{"compound": "SiS₂", "space_group": "P2₁/c", "system": "silicon-on-sulfur antisite (Si_S), Wyckoff 4e, fractional coordinates (0.23, 0.61, 0.51), defect formation energy minimized over allowed chemical potentials", "method": "r2SCAN+rVV10 with HSE06 band edges", "remark": "further charges may be stable", "formation energy with Fermi level at valence band top (charge +4) [eV]": 0.20, "formation energy with Fermi level at valence band top (charge +3) [eV]": 0.21, "formation energy with Fermi level at valence band top (charge +2) [eV]": 0.48, "formation energy with Fermi level at valence band top (charge +1) [eV]": 1.14, "formation energy with Fermi level at valence band top (charge 0) [eV]": 2.62, "formation energy with Fermi level at valence band top (charge -1) [eV]": 5.32}